Calculated properties

CaLaIrO6 in P-31c, #163 by HSE06 => theoretical E_g 0.33 eV
La4Cu in I4/m, #87 by r2SCAN => net magnetic moment μ 0.00 Bohr magnetons per atom
Sr3Au3Al2 in Cmcm, #63 by r2SCAN => D(E_F) with spin-orbit interaction 0.51 per eV per atom
Ca2Pt4CuGe3 in P-4m2 by r2SCAN => ε″ (interband, 0.5 eV) 61, ε″ (interband, 0.75 eV) 41, ε″ (interband, 1 eV) 25, ε″ (interband, 1.25 eV) 25, ε″ (interband, 1.5 eV) 25, ε″ (interband, 2 eV) 13
MgZr2Co2 in P4/mbm, #127 by r2SCAN => electronic density of states at the Fermi level N(E_F) 1.00 per eV per atom
BaLa2Ag in P4mm by r2SCAN => C_abs/V of a small sphere in water (400–700 nm) 26 μm²/μm³, C_abs/V of a small sphere in water (700–1350 nm) 5.3 μm²/μm³
VCrRh2 in P4/mmm by r2SCAN => Cr quadrupolar coupling magnitude 6.18 MHz, highest Cr NQR frequency 3.09 MHz, Rh-site V_zz 4.37 ×10²¹ V/m², quadrupole asymmetry parameter for rhodium 0.24
KMgAlH6 in P312, #149 by r2SCAN => average Bader volume of K 22.8 Å3, average Bader volume of Mg 5.7 Å3, average Bader volume of Al 4.5 Å3, average Bader volume of H 13.9 Å3
CrMnCoSi in F-43m, #216 by r2SCAN => formation energy -0.24 eV/atom
ZrCd in P4/nmm, #129 by r2SCAN => number of electrons in occupied 4d states per Zr atom 3.3, barycentre of the filled part of the Zr 4d band referenced to the Fermi energy -1.47 eV, number of electrons in occupied 4d states per Cd atom 10, barycentre of the filled part of the Cd 4d band referenced to the Fermi energy -9.22 eV
Y2RhGa8 in P4/mmm, #123 by r2SCAN => ħω_p (intraband, unscreened) 5.31 eV, minimum unscreened plasma energy over polarizations 3.73 eV, lowest plasmon energy 14.42 eV, plasmonic quality factor −ε_1/ε_2 at 633 nm 0.27, fraction of incident sunlight absorbed by an opaque specimen 34 %, T_lum (film thickness 10 nm) 17 %
MnCoAl5 in P4/mmm, #123 by r2SCAN => mean net atomic charge of Mn from Bader analysis -0.05 e, mean net atomic charge of Co from Bader analysis -4.03 e, mean net atomic charge of Al from Bader analysis 0.82 e
Sr2RhPt3Ga4 in P-4m2 by r2SCAN => electronic density of states at the Fermi level N(E_F) 0.38 per eV per atom
K2Cu(SeO3)2 in C2/m, #12 by r2SCAN+U => K-site V_zz 1.23 ×10²¹ V/m², quadrupole asymmetry parameter for potassium 0.36, K quadrupolar coupling magnitude 1.80 MHz, highest K NQR frequency 0.918 MHz, Cu-site V_zz -15.1 ×10²¹ V/m², quadrupole asymmetry parameter for copper 0.02
K2BaHgCl6 in R3, #146 by r2SCAN+rVV10 => minimum Hg–Cl interatomic distance 2.65 Å, minimum Ba–Cl interatomic distance 2.98 Å, minimum K–Cl interatomic distance 3.04 Å
Mg4Pt2In5 in P2/m by r2SCAN => number of electrons in occupied 5d states per Pt atom 9.3, barycentre of the filled part of the Pt 5d band referenced to the Fermi energy -3.35 eV, number of electrons in occupied 5s states per In atom 1.3, barycentre of the filled part of the In 5s band referenced to the Fermi energy -5.34 eV, number of electrons in occupied 5p states per In atom 2.4, barycentre of the filled part of the In 5p band referenced to the Fermi energy -3.14 eV